Computed values

Within r²SCAN+rVV10//rev-vdW-DF2, the elementary step CHCHC* + * → CCHC* + H* on Ni(111) (remark: the same calculation in rev-vdW-DF2 missed its lab check) is found to have an activation energy from the adsorbed reactant of 0.82 eV.
Within r²SCAN+rVV10//rev-vdW-DF2, CH3CHCH* → CH2CHCH* + H* on N/Ti-terminated TiN(100) (remark: the same calculation in rev-vdW-DF2 missed its lab check) is found to have an activation energy from the adsorbed reactant of 1.33 eV.
Within RPBE//rev-vdW-DF2, the reaction CCHCO* → CCHC* + O* on Ir(211) is found to have an activation energy from the adsorbed reactant of 1.94 eV.
HCO* decomposition to CH* + O* on the Si termination of C49-TiSi2(021) in the a < c < b cell setting was studied in r²SCAN+rVV10//rev-vdW-DF2 (remark: the same calculation in rev-vdW-DF2 missed its lab check), where its activation energy from the adsorbed reactant equals 0.36 eV.
Within rev-vdW-DF2, the reaction MoH2(Cp)* → MoH2* + (Cp)* on Mo(111) (remark: this method missed its lab check) is found to have an activation energy from the adsorbed reactant of 0.86 eV.
the reaction Ta(CH3O)3(NH3)* → Ta(CH3O)3(NH2)* + H* on N-terminated ε-TaN(10-11) was studied in RPBE//rev-vdW-DF2, where its activation energy from the adsorbed reactant equals 0.05 eV.
the reaction NH3* → NH2* + H* on Ru(0001) precovered with 5.9 NH per nm² (1.02 nm² cell) was studied in r²SCAN+rVV10//rev-vdW-DF2 (remark: the same calculation in rev-vdW-DF2 missed its lab check on clean surfaces' barriers), where its activation energy from the adsorbed reactant equals 1.25 eV and its change in transition-state energy from the clean surface, with both energies relative to the gas equals 0.24 eV.
the reaction Mo(N(CH3)2)4* → Mo(N(CH3)2)3* + N(CH3)2* on Mo/N-terminated β-Mo2N(001) was studied in rev-vdW-DF2 (remark: this method missed its lab check), where its activation energy from the adsorbed reactant equals 0.15 eV and its ETS − E(gas-phase reactant) equals -3.88 eV.
the reaction cyclo[CH2CHCHCHCHCH]* → C6H6* + H* on Si-terminated TiSi(210) (axes b < c < a) was studied in RPBE//rev-vdW-DF2, where its activation energy from the adsorbed reactant equals 0.14 eV.
SiF2I2(ads) → SiF2I(ads) + I(ads) on Si-terminated tetragonal WSi2(112) was studied in r²SCAN+rVV10//rev-vdW-DF2 (remark: the same calculation in rev-vdW-DF2 missed its lab check), where its activation energy from the adsorbed reactant equals 0.25 eV and its ETS − E(gas-phase reactant) equals -0.32 eV.
Within rev-vdW-DF2, the reaction cyclo[CH(SiI)CHCHCHCH]* → (Cp)* + SiI* on Ru/Si-terminated CsCl-type RuSi(110) (remark: this method missed its lab check) is found to have an activation energy from the adsorbed reactant of 0.73 eV.
the reaction O2* → 2 O* on Rh(111) precovered with 1.9 acac per nm² (1.57 nm² cell, acac: acetylacetonate) was studied in r²SCAN+rVV10//rev-vdW-DF2 (remark: the same calculation in rev-vdW-DF2 missed its lab check on clean surfaces' barriers; the slab's lower magnetic state isn't used), where its activation energy from the adsorbed reactant equals 0.17 eV and its activation energy of the reverse reaction from the separately adsorbed products equals 2.88 eV.